Calculated properties

Task: estimate the rev-vdW-DF2 result for SiCl4 adsorbed on Ru/Si-terminated CsCl-type RuSi(110) precovered with 2.1 tmm per nm² (0.97 nm² cell, tmm: trimethylenemethane).
Answer: sum of net atomic Bader charges over the adsorbate -0.06 e, adsorbate-induced work function change -0.03 eV and wavenumber of the stiffest harmonic adsorbate mode 587 1/cm

Task: estimate the r²SCAN+rVV10//rev-vdW-DF2 result for the elementary step NH2NH* + * → NH2* + NH* on Rh(100) (remark: not checked against measurements).
Answer: ΔEr (each adsorbed species calculated separately) -1.77 eV

Q: What does rev-vdW-DF2//r²SCAN+rVV10 give for the reaction H(g) + CH3* → CH4(g) (abstraction by a radical) at a surface Si atom on otherwise H-covered 3C-SiC(001)-2×1 (a neighbouring Si bears H, 1.52 nm² cell) (remark: r2SCAN+rVV10 missed its lab check on barriers; a higher saddle may lie on the way; the surface has already gained unpaired spins)?
A: The ΔE‡ (from the adsorbed state) is 1.27 eV.

Task: estimate the ωB97X-D3(BJ) result for gaseous Ti(N(CH3)2)2CpI.
Answer: electric dipole magnitude 4.52 D

Q: What does r2SCAN give for a Ga atom (bonded to 4 O at 1.83 to 1.89 Å) in amorphous indium gallium zinc oxide with an atomic ratio of In:Ga:Zn = 4:1:1 (melt-quench model no. 5, without defects) (remark: such values missed their lab check; a learned potential made the glass; the sign means little, as η is near 1)?
A: The ⁷¹Ga NMR quadrupolar coupling parameter C_Q is 7.5 MHz and the quadrupolar asymmetry parameter ηQ is 0.93.

Task: estimate the HSE06 result for Pd at the Hf position in m-HfO2 (charge -1, spin 1/2, about C1 symmetry, nucleus: Hf with 7 O at 1.99 to 2.30 Å, 3.92 Å from the atom with the most spin) (remark: hardly checked against measurements for such a metal; the isotropic part lacks core polarization).
Answer: isotropic hyperfine coupling constant of ¹⁷⁷Hf 8.92 MHz and dipolar ¹⁷⁷Hf hyperfine coupling constant T (A∥ = a_iso + 2T) 1.12 MHz

Q: What does binary-encounter-Bethe (BEB) theory on G0W0 levels//ωB97X-D3(BJ) give for gaseous PH2(OH) (name: hydroxyphosphine) (remark: not checked against measurements)?
A: The E(σ_max) for electron-impact ionization is 73 eV.

Q: What does HSE06 give for the vacancy–Zn complex (V_Al–Zn_Al) in alpha-Al2O3 in R-3c (charge -1, spin 3/2, about C1 symmetry, nucleus: O with 3 Al at 1.87 to 1.93 Å, 3.26 Å from the atom with the most spin) (remark: the ground state is unsure)?
A: The ¹⁷O principal hyperfine coupling constant (smallest in magnitude) is 24.1 MHz, the ¹⁷O principal hyperfine coupling constant (middle by magnitude) is 24.2 MHz, the largest-magnitude principal value of the ¹⁷O hyperfine tensor is -97.7 MHz and the core-polarization contribution to the ¹⁷O isotropic hyperfine coupling constant is 34.0 MHz.

Task: estimate the PW6B95-D3(BJ)//ωB97X-D3(BJ) result for the product complex of the gas-phase ligand exchange Sc(MeCp)3 + Al(CH3)3 → Sc(MeCp)2(CH3) + Al(MeCp)(CH3)2 (spin singlet) (remark: not checked against measurements).
Answer: 298 K enthalpy referenced to the isolated reactants -64.7 kJ mol⁻¹

Q: What does HSE06 on r²SCAN geometries give for an O atom (bonded to 1 In, 1 Ga and 1 Zn at 1.81 to 2.10 Å) in amorphous indium gallium zinc oxide with an atomic ratio of In:Ga:Zn = 2:3:1 (melt-quench model no. 3, without defects) (remark: such values missed their lab check; a learned potential made the glass)?
A: The ¹⁷O QCC (C_Q) is 6.35 MHz.

Q: What does transition-state theory with Eckart tunneling on r²SCAN-D4//ωB97X-D3(BJ) give for the gas-phase oxidative addition RuH2(PF3)3 + Si2H6 → RuH2(SiH3)2(PF3)3 (remark: the same calculation in ωB97M-V missed its lab check on rates; overstated, as the saddle lies below the reactants; may be far slower at low pressure)?
A: The base-10 logarithm of the limiting high-pressure rate constant k∞ in cm³ molecule⁻¹ s⁻¹ at 100 °C is -13.0, the base-10 logarithm of the limiting high-pressure rate constant k∞ in cm³ molecule⁻¹ s⁻¹ at 200 °C is -13.5, the base-10 logarithm of the limiting high-pressure rate constant k∞ in cm³ molecule⁻¹ s⁻¹ at 300 °C is -13.8 and the base-10 logarithm of the limiting high-pressure rate constant k∞ in cm³ molecule⁻¹ s⁻¹ at 400 °C is -14.0.

Q: What does r²SCAN+rVV10 give for the reaction Ti(NMe2)4 → Ti(NMe2)3* + NMe2* (dissociative adsorption) on clean (111) surface of Ni (0.83 nm² surface cell) (remark: not checked against measurements)?
A: The binding energy before reaction (negative if bound) is -2.46 eV, the energy of the product relative to the separated reactants is -2.43 eV and the reaction energy at the most stable site found, from separated reactants to product is -2.49 eV.

Task: estimate the r²SCAN+rVV10 result for the reaction Si-OH + HBr → Si-Br + H2O of one molecule with one Si-OH bond in amorphous SiO2 with one OH group to six Si (modelled as Si36O75H6) (at one 1.61 Å bond picked for a low transition state, with the attacked Si bonded to 4 O, and the leaving O to 1 H and 1 Si at an angle of 125° to the bond, in the product) (remark: the glass is a bond-switching model).
Answer: attacked-Si Bader charge 3.16 e and Bader charge on the Br atom of the molecule -0.69 e

Q: What does r²SCAN+rVV10 give for the Pt interstitial in rhombohedral Sb2Te3 in R-3m?
A: The d_min(Pt–Te), q = 0 is 2.55 Å.

Q: What does HSE06 on r²SCAN geometries give for a Zn atom (neighbours O at 1.86, 1.87 and 1.92 Å; nearest metal Zn at 2.75 Å; 2.21 Å from the defect) at an O vacancy (charge +2; the missing O was bonded to 4 Zn; nearest metals Zn at 2.2 Å, Zn at 2.2 Å, Zn at 2.3 Å, Zn at 2.6 Å and In at 2.9 Å) in In-Zn-O in the amorphous phase (In:Zn at. ratio 1:5) (remark: such values missed their lab check; a learned potential made the glass)?
A: The C_Q (e²qQ/h) of ⁶⁷Zn is 53.7 MHz and the quadrupolar asymmetry parameter ηQ is 0.43.

Q: What does r²SCAN+rVV10 give for monoclinic Hf0.5Zr0.5O2 (P21/c) (epitaxially strained to the (011) plane of the polar phase at +1% biaxial strain, in its own lowest-energy orientation, single Hf16Zr16O64 SQS)?
A: The mean biaxial stress (tension positive) is -0.2 GPa.